Calculated properties

## YSc3Pt4Ag4 (Cm)
PET-MAD-S 1.6 (machine-learned potential) results
remark: doubtful
energy of mixing from YPtAg and ScPtAg in the Cmcm structure: 16.10 meV/atom